DFT results

| Compound | Symmetry | Method | Real part of the dielectric function at 633 nm | Optical dielectric constant (imaginary part, 633 nm) |
|---|---|---|---|---|
| InAgY2 | P4/mmm | r²SCAN | -2.3 | 18 |